In3PdRh2Y3 (10-10) surface [P-62m], film thickness 6.5 Å; WC; E_vac − EF 2.9 eV
Co3FeSc4, (100)-oriented slab, ~9 Å thick ({110} of the parent cubic lattice); DFT-PBEsol; E_vac − EF 4.0 eV
CaZn3Ga [I4mm], (100) surface, 8.3 Å film; DFT-r2SCAN; E_vac − EF 3.4 eV
CGaHf2 (11-20) surface [R-3m], film thickness 9.8 Å; vdW-DF2; E_vac − EF 3.9 eV
ZrAu2Ga [Fm-3m], (110) surface, 11.6 Å film; DFT-HSE06; E_vac − EF 4.6 eV
AgPd4 (001) surface [Immm], film thickness 13.8 Å; DFT-r2SCAN; E_vac − EF 5.0 eV
HfTaS2Te2, sheet; DFT-PBEsol; E_vac − EF 4.6 eV
Au5Cu2 (100) surface [C2/c], film thickness 12.6 Å; DFT-r2SCAN; E_vac − EF 4.8 eV
SrCaAg2, (110) film, about 11 Å thick, with Ba for the outermost Ca; DFT (LDA); E_vac − EF 1.2 eV
SrIr2Si2 [P4/nmm], (100) surface, 6.2 Å film; DFT-r2SCAN; E_vac − EF 3.7 eV
LuPb2 (100) surface [I4/mmm], film thickness 5.8 Å; DFT-PBEsol; E_vac − EF 3.2 eV
BaCaZn (110) surface [P4/nmm], film thickness 5.4 Å; DFT-r2SCAN; E_vac − EF 2.6 eV
BC3Sc3, (110)-oriented slab, thickness: approx. 12 Å, indexing: ordered cell, substitution: Zr for outermost Sc; DFT-PBEsol; E_vac − EF 3.6 eV
GaNiPdSc (110) surface [F-43m], film thickness 4.3 Å; DFT-r2SCAN; E_vac − EF 3.6 eV
CTaTiZn (11-20) surface [R3m], film thickness 7.7 Å; HISS+SOC; E_vac − EF 3.3 eV
Sc6Ge2PTe3 [C2/m], (010) surface, 5.9 Å film; DFT (LDA); E_vac − EF 4.2 eV
AgAuMgY, (110)-oriented slab, approx. thickness 7 Å, Cu instead of the outermost Ag; DFT-PBEsol; E_vac − EF 3.3 eV
Hf3Te8Ti [R-3m], 2D slab, 3 layers thick; HISS (remark: doubtful); E_vac − EF 4.9 eV
GaIn2Sr4, (10-11)-oriented slab, thickness: approx. 14 Å, indexing: ordered cell, substitution: Ca for outermost Sr; DFT-HSE06; E_vac − EF 3.1 eV
CeRuSn (001) surface [C2/m], film thickness 4.8 Å; DFT-r2SCAN; E_vac − EF 3.7 eV
B2CY (010) surface [Pbam], film thickness 13.6 Å; optB86b-vdW; E_vac − EF 3.4 eV
AlCuPt (110) surface [F-43m], film thickness 6.1 Å; optB88-vdW; E_vac − EF 4.8 eV
Co3Pd, (0001)-oriented slab, approx. thickness 8 Å, Cu instead of the outermost Pd; DFT-PBEsol; E_vac − EF 5.0 eV
InSe2, Se_In (q = 0) defect in a sheet, 24-site supercell; r²SCAN+D3(BJ)-ATM (remark: doubtful); E_vac − EF 5.9 eV
La2PdZn (010) surface [P21/m], film thickness 9.2 Å; rev-vdW-DF2; E_vac − EF 3.2 eV
ZrSnSe4, Ga substituting for Sn in a sheet, 25% Ga; DFT-r2SCAN; E_vac − EF 6.3 eV
Cu2RuSc8 (110) surface [C2/m], film thickness 13.4 Å; HSEsol; E_vac − EF 3.2 eV
Au4CuPd3 (010) surface [C2/m], film thickness 4.0 Å; DFT (LDA); E_vac − EF 5.5 eV
AuBi2In8, (100)-oriented slab, thickness: approx. 8 Å, indexing: ordered cell, substitution: Sn for outermost In; DFT (LDA); E_vac − EF 4.3 eV
AuGa2RhSr (110) surface [P4/nmm], film thickness 6.5 Å; r²SCAN+D3(BJ)-ATM; E_vac − EF 3.6 eV
AgCoY4 (100) surface [C2/c], film thickness 12.2 Å; DFT-r2SCAN; E_vac − EF 2.8 eV
NiPd3Zn2 (010) surface [Cmmm], film thickness 12.7 Å; DFT-PBEsol; E_vac − EF 4.9 eV